Computed values

At the r2SCAN meta-GGA level, Ca6MgAg5 (space group P2/m) shows a ⟨q<sub>Bader</sub>⟩(Ca) of 1.31 e, a ⟨q<sub>Bader</sub>⟩(Mg) of -0.30 e and a ⟨q<sub>Bader</sub>⟩(Ag) of -1.51 e.
According to r2SCAN meta-GGA, LaPd2Ga2 (space group P4/nmm) has an imaginary part of the dielectric constant due to interband transitions at 0.5 eV of 95, an imaginary part of the dielectric constant due to interband transitions at 0.75 eV of 56, an imaginary part of the dielectric constant due to interband transitions at 1 eV of 40, an imaginary part of the dielectric constant due to interband transitions at 1.25 eV of 25, an imaginary part of the dielectric constant due to interband transitions at 1.5 eV of 17 and an imaginary part of the dielectric constant due to interband transitions at 2 eV of 13.
According to r2SCAN meta-GGA, tetragonal platinum zinc germanide PtZnGe (space group P4/nmm, #129) has a Pt 5d PDOS at E<sub>F</sub> (states/eV/Pt atom) of 0.19, a Zn 3d PDOS at E<sub>F</sub> (states/eV/Zn atom) of 0.005, a Ge 4s PDOS at E<sub>F</sub> (states/eV/Ge atom) of 0.069 and a Ge 4p PDOS at E<sub>F</sub> (states/eV/Ge atom) of 0.32.
According to r2SCAN meta-GGA, Zr4VN4 (space group I4/m) has a minimum Zr–N interatomic distance of 2.18 Å and a minimum V–N interatomic distance of 2.19 Å.